crystal  space group  method  remark  result
P63/mmc Zn(0001) on I41/a SrWO4(001)  -  r2SCAN+rVV10 with HSE06 band edges  this method failed a lab check: a barrier's change between two metals on one substrate  E$_c$ − E$_F$ at the interface 1.31 eV; E$_F$ − E$_v$ at the interface 4.64 eV
Zn8TeSe7  P-4m2  HSE06  -  calculated E$_{gap}$ 2.24 eV
Pb$_2$CoLa$_6$  No. 225  r2SCAN  -  ΔE$_f$ -0.47 eV/atom
LaRh(010) on top of Cu$_3$NbS$_4$(110)  -  r2SCAN+rVV10 with HSE06 band edges  this method failed a lab check: a barrier's change between two metals on one substrate  E$_c$ − E$_F$ at the interface 0.634 eV; E$_F$ − E$_v$ at the interface 1.94 eV
Au(110)/Ge$_2$As$_2$Te$_5$(0001)  -  r2SCAN+rVV10  this method failed a lab check: work of separation  work of separation 1.04 J/m^2
BiOCl on phosphorene  -  HSE06 with r2SCAN's spin-orbit shift  -  calculated bandgap of phosphorene 1.55 eV; calculated bandgap of BiOCl 3.51 eV
CaO(100) [Fm-3m]/BaNiO3(10-10) [P6_3/mmc], fit 2  -  r2SCAN+rVV10  -  work of separation 0.510 J/m^2; shortest nearest-neighbour distance across the interface 2.73 angstrom; interfacial dipole shift 0.819 eV
Sr$_2$TiO$_4$(110)/MgB$_4$(001)  -  r2SCAN+rVV10  -  work of separation 1.71 J/m^2; shortest nearest-neighbour distance across the interface 1.42 angstrom; interfacial dipole shift -1.19 eV
MoO3 on MoTe2  -  HSE06 with r2SCAN's spin-orbit shift  unreliable, as it has next to no gap  calculated bandgap of MoTe$_2$ 1.37 eV; calculated bandgap of MoO$_3$ 3.04 eV
interface between MgTi and a-HfO$_2$  -  r2SCAN  a learned potential made the glass  work function of the separated electrode 3.46 eV; work of separation with slabs frozen at the interface geometry 2.58 J/m^2
BaBr$_2$(001)/WSe$_2$(0001)  -  r2SCAN+rVV10  -  work of separation 0.272 J/m^2; shortest nearest-neighbour distance across the interface 3.44 angstrom; interfacial dipole shift 0.247 eV
BiOBr(001)/tetragonal BaTiO$_3$(100)  -  r2SCAN+rVV10  -  work of separation 0.491 J/m^2; shortest nearest-neighbour distance across the interface 2.87 angstrom; interfacial dipole shift -0.833 eV
P213 CoSi(100) on Cmc21 WP2(021), fit 3  -  r2SCAN+rVV10  -  work of separation 2.16 J/m^2; shortest nearest-neighbour distance across the interface 2.09 angstrom; work function of CoSi minus that of WP$_2$ -0.814 eV
monoclinic Al$_2$O$_3$(100) on top of CaAl$_4$O$_7$(100)  -  r2SCAN+rVV10 with HSE06 band edges  -  E$_v$(Al$_2$O$_3$) - E$_v$(CaAl$_4$O$_7$) 0.0485 eV; E$_c$(Al$_2$O$_3$) - E$_c$(CaAl$_4$O$_7$) 0.807 eV
Pmn21 AgCu2PS4(110) on P-3m1 La2O3(0001)  -  r2SCAN+rVV10  -  work of separation 0.397 J/m^2; shortest nearest-neighbour distance across the interface 1.91 angstrom; interfacial dipole shift 0.554 eV
Cu$_3$Au(100)/LaSF(101), coincidence cell 3  -  r2SCAN+rVV10  -  shortest nearest-neighbour distance across the interface 2.22 angstrom; interfacial dipole shift 0.354 eV